DFT results

With rev-vdW-DF2, we obtain for B-for-Ti substitution at one site 2.2 Å below the TiN(100) surface (B relaxes off the site) (remark: run without spin, though it may be magnetic) a nearest-neighbor B–Ti distance of 2.36 Å.